Computed values

## MgBr2 in P-3m1
HSE06 results
calculated monolayer bandgap Eg: 6.11 eV

## LiPuBr4 in P2/m, monoclinic
HSE06 results
calculated monolayer bandgap Eg: 3.43 eV

## FeTaSe4 in P2/m, monoclinic
r2SCAN+rVV10 results
calculated monolayer bandgap Eg: 0.00 eV

## CaZnAsI in R-3m, rhombohedral
r2SCAN+rVV10 results
calculated monolayer bandgap Eg: 1.06 eV
calculated single-layer band gap including spin-orbit interaction: 0.94 eV

## Ti3TaS8 in R-3m, rhombohedral
r2SCAN+rVV10 results
calculated monolayer bandgap Eg: 0.00 eV

## HfS2I2 in C2/m
HSE06 results
calculated monolayer bandgap Eg: 2.63 eV

## AcHAt2 in R3m
r2SCAN+rVV10 results
calculated monolayer bandgap Eg: 3.75 eV
calculated lowest single-layer direct bandgap: 3.78 eV
calculated single-layer band gap including spin-orbit interaction: 2.97 eV

## TiNBr in Pmmn, orthorhombic
HSE06 results
calculated monolayer bandgap Eg: 1.60 eV

## Gd2GeAt2 in P-3m1
HSE06 results
calculated monolayer bandgap Eg: 0.57 eV

## CaCo2Cl6 in C2/m
HSE06 results
calculated monolayer bandgap Eg: 4.55 eV

## UOI in C2/m, monoclinic
HSE06 results
calculated monolayer bandgap Eg: 2.08 eV

## Ag6Te2Se in C2/c, monoclinic
r2SCAN+rVV10 results
calculated monolayer bandgap Eg: 0.17 eV
calculated lowest single-layer direct bandgap: 0.27 eV
calculated single-layer band gap including spin-orbit interaction: 0.13 eV

## C14H14MnN10 in P-1, triclinic
HSE06 results
calculated monolayer bandgap Eg: 1.90 eV

## ScPS4 in P2_1/c, monoclinic
HSE06 results
calculated monolayer bandgap Eg: 2.94 eV

## TlInGe2Br8 in P-1, triclinic
HSE06 results
calculated monolayer bandgap Eg: 3.41 eV

## PtSnTe4 in P2/m, monoclinic
HSE06 results
calculated monolayer bandgap Eg: 0.40 eV

## Cu2CrS4 in P-42m, tetragonal
HSE06 results
calculated monolayer bandgap Eg: 1.25 eV

## Li2Cu2PaTe4 in C2/m, monoclinic
HSE06 results
calculated monolayer bandgap Eg: 0.73 eV

## ThH2I2 in R-3m
HSE06 results
calculated monolayer bandgap Eg: 3.08 eV

## PdB2S4O16 in P-1, triclinic
HSE06 results
calculated monolayer bandgap Eg: 4.09 eV

## ScPSe3S in P-1
HSE06 results
calculated monolayer bandgap Eg: 2.26 eV

## Y(SH)2Cl in P2_1/m, monoclinic
HSE06 results
calculated monolayer bandgap Eg: 3.55 eV

## ordered TiI0.5Br0.5Cl in Pmn2_1, orthorhombic
HSE06 results
calculated monolayer bandgap Eg: 2.64 eV

## ZrSe2Br2 in C2/m, monoclinic
HSE06 results
calculated monolayer bandgap Eg: 2.32 eV

## SrTeO3·H2O in P2_1/c, monoclinic
HSE06 results
calculated monolayer bandgap Eg: 5.55 eV

## Cu2OsCl6 in R-3
HSE06 results
calculated monolayer bandgap Eg: 1.26 eV

## SrZnAsI in R-3m, rhombohedral
HSE06 results
calculated monolayer bandgap Eg: 1.23 eV

## C20H12CuN2O4 in C2/c, monoclinic
HSE06 results
calculated monolayer bandgap Eg: 3.51 eV

## PdTeS in P3m1, trigonal
r2SCAN+rVV10 results
calculated monolayer bandgap Eg: 0.44 eV
calculated lowest single-layer direct bandgap: 1.01 eV

## PtTi3S8 in R-3m, rhombohedral
HSE06 results
calculated monolayer bandgap Eg: 0.95 eV

## GaSeF in Pnnm, orthorhombic
r2SCAN+rVV10 results
calculated monolayer bandgap Eg: 3.63 eV

## Cu2MoTe4 in I-42m, tetragonal
HSE06 results
calculated monolayer bandgap Eg: 0.89 eV